First-principles data

compound, symmetry, system, theory, remark, result
CoV2Se4, C2/m, uniaxial [100] strain of -1%, PET-OMAD-S (machine-learned potential), -, E_strained − E_unstrained 0.813 meV per atom; axial stress under uniaxial loading (tensile positive) -1.652 GPa
cinnabar (mercury sulfide), -, -0.75% equibiaxial strain in (10-10), PBE+D3(BJ), -, E_strained − E_unstrained 0.444 meV per atom; average in-plane stress (tensile positive) -0.365 GPa
stannite Ag2ZnSnTe4, -, uniaxial [001] strain of -1.5%, MACE-MPA-0 (machine-learned potential), -, E_strained − E_unstrained 0.464 meV per atom; axial stress under uniaxial loading (tensile positive) -0.292 GPa
InSe, -, "sheet, +0.8% uniaxial strain in its plane, at right angles to a shortest lattice vector", SevenNet-0 (machine-learned potential), -, E_strained − E_unstrained 0.241 meV per atom; 2D uniaxial stress σ (positive in tension) 0.268 N/m
PtAg2Cu3, Cm, +3% shear strain between [001] and [010], PET-OMAD-S (machine-learned potential), -, E_strained − E_unstrained 2.245 meV per atom; shear stress component 1.729 GPa
diamond (carbon), -, uniaxial [001] strain of -2%, non-SCC DFTB (tight binding), -, E_strained − E_unstrained 7.697 meV per atom; axial stress under uniaxial loading (tensile positive) -21.74 GPa
W3TlO9, P6mm, -3.6% equibiaxial strain in (10-10), PET-OMat-S (machine-learned potential), -, E_strained − E_unstrained 54.78 meV per atom; average in-plane stress (tensile positive) -17.75 GPa
Ba3ZrTi2O9, P4mm, -2.4% equibiaxial strain in (001), rigid-ion Morse (force field), doubtful, E_strained − E_unstrained 15.62 meV per atom; average in-plane stress (tensile positive) -8.083 GPa
TiMoS2Se2, P3m1, uniaxial [11-20] strain of +0.5%, LDA, -, E_strained − E_unstrained 0.236 meV per atom; axial stress under uniaxial loading (tensile positive) 0.770 GPa
R8 Si, R-3, "+1% biaxial strain in the (0001) plane, other dimensions held", SevenNet-0 (machine-learned potential), -, E_strained − E_unstrained 1.576 meV per atom; average in-plane stress (tensile positive) 1.355 GPa
ordered Cd0.5Hg0.5S, Pmm2, -2% equibiaxial strain in (100), Stillinger-Weber (force field), -, E_strained − E_unstrained 7.705 meV per atom; average in-plane stress (tensile positive) -2.511 GPa
Li3NbS4, P-43m, +0.75% equibiaxial strain in (001), optB88-vdW, -, E_strained − E_unstrained 0.316 meV per atom; average in-plane stress (tensile positive) 0.250 GPa
MgZnO2, P3m1, +3% uniaxial strain along [0001], PET-MAD-S 1.6 (machine-learned potential), -, E_strained − E_unstrained 4.163 meV per atom; axial stress under uniaxial loading (tensile positive) 3.961 GPa
Ga8P3As5, P2, -0.75% uniaxial strain along [100], GFN1-xTB (tight binding), -, E_strained − E_unstrained 0.332 meV per atom; axial stress under uniaxial loading (tensile positive) -0.640 GPa
Ag5CuSn2, Pmm2, uniaxial [100] strain of -4.5%, MACE-MPA-0 (machine-learned potential), -, E_strained − E_unstrained 7.179 meV per atom; axial stress under uniaxial loading (tensile positive) -2.781 GPa
Sn3Ge3N8, Pm, -3% biaxial strain in the (001) plane, PBEsol, -, E_strained − E_unstrained 17.54 meV per atom; average in-plane stress (tensile positive) -6.782 GPa
ordered Sn0.5Si0.5O2, Cmmm, -0.8% equibiaxial strain in (100), LDA, -, E_strained − E_unstrained 2.215 meV per atom; average in-plane stress (tensile positive) -4.668 GPa
ordered Sb2Se0.5Te2.5, C2/m, uniaxial [100] strain of -1.5%, LDA, -, E_strained − E_unstrained 0.899 meV per atom; axial stress under uniaxial loading (tensile positive) -0.629 GPa
Nb6Zn7, R-3m, -1.5% equibiaxial strain in (0001), SevenNet-0 (machine-learned potential), -, E_strained − E_unstrained 3.513 meV per atom; average in-plane stress (tensile positive) -2.440 GPa
cubic tungsten trioxide, -, uniaxial [110] strain of -1%, PBE, -, E_strained − E_unstrained 1.018 meV per atom; axial stress under uniaxial loading (tensile positive) -2.351 GPa
KNbO3, P4mm, "-2.25% uniaxial strain along [110], other dimensions held", PBEsol, -, E_strained − E_unstrained 6.760 meV per atom; axial stress under uniaxial loading (tensile positive) -7.689 GPa
Cs2MoNaF6, Fm-3m, "+2.4% (111) biaxial strain, out-of-plane dimension fixed", PET-OMat-S (machine-learned potential), -, E_strained − E_unstrained 4.917 meV per atom; average in-plane stress (tensile positive) 1.686 GPa
SnPtS4, -, "2D sheet, uniaxial strain of +3% parallel to the shortest primitive vector", BLYP, -, E_strained − E_unstrained 7.792 meV per atom; 2D uniaxial stress σ (positive in tension) 2.143 N/m
wurtzite gallium phosphide, -, "-2.4% strain along [0001], no Poisson relaxation", r2SCAN, -, E_strained − E_unstrained 7.797 meV per atom; axial stress under uniaxial loading (tensile positive) -5.046 GPa